According to ωB97M-V//ωB97X-D3(BJ), gaseous SnBr2I (name: dibromoiodotin) has a change in the cation's energy on relaxing from the neutral's geometry of -0.82 eV and a change in the anion's energy on relaxing from the neutral's geometry of -0.72 eV.
At the HSE06//r2SCAN+rVV10 level, the reaction OH(surface) + 1/2 Cl2(g) → Cl(surface) + 1/2 O2(g) + 1/2 H2(g) on (101) surface of α-cristobalite SiO2 with 4.9 single silanols per nm², after replacing 2.5 OH per nm² with Cl (A = 1.63 nm² per surface cell) (remark: not checked against measurements) shows a mean reaction energy (from zero up to this coverage) of 1.82 eV.